DFT results

Task: estimate the HSE06 on r²SCAN geometries result for an O atom (bonded to 1 Ga and 2 Zn; 2.83 Å from the defect) at an O vacancy holding one H (charge +1; as H on metal; the missing O was bonded to 1 Ga and 2 Zn; nearest metals Zn at 2.1 Å, Ga at 2.2 Å, Zn at 2.5 Å, Zn at 3.3 Å and Ga at 3.8 Å) in reduced-density amorphous InGaZnO4 (ρ = 5.53 g cm⁻³) (remark: such values missed their lab check; a learned potential made the glass; includes a lasting rearrangement of the glass).
Answer: ¹⁷O QCC (C_Q) 4.43 MHz